DFT results

## OH-terminated α-quartz SiO2(0001) with 9.7 OH nm⁻² as geminal silanols, C atom (in a molecule with no bond to the surface; bonded to 3 H and C) of intact adsorbed acetic acid, coverage 0.70 per nm²
PBEsol ΔSCF on r2SCAN+rVV10 geometries results
remark: its lab check passed, but had no case like this
C 1s core-level binding energy (CLBE, from the surface's pre-adsorption vacuum level, aligned to one measured peak): 291.61 eV

## hydroxylated α-Al2O3(0001), with 15.3 bridging OH per nm², C atom (in a molecule with no bond to the surface; bonded to 4 C; C-C 1.53 to 1.54 Å) of intact adsorbed 2,2,6,6-tetramethyl-3,5-heptanedione (enol), coverage 0.73 per nm²
r2SCAN ΔSCF on r2SCAN+rVV10 geometries results
remark: its lab check passed, but had no case like this
C 1s core-level binding energy (CLBE, from the surface's pre-adsorption vacuum level, aligned to one measured peak): 290.24 eV

## clean monoclinic HfO2(001) slab, C atom (bonded to H, O and 2 C) of intact adsorbed AlMe2(OiPr), coverage 0.95 per nm²
r2SCAN ΔSCF on r2SCAN+rVV10 geometries results
remark: its lab check passed, but had no case like this; the surface is metastable, as it has a lower form; at best metastable, as a reacted form is lower; a bond of the surface opens
C 1s core-level binding energy (CLBE, from the surface's pre-adsorption vacuum level, aligned to one measured peak): 292.12 eV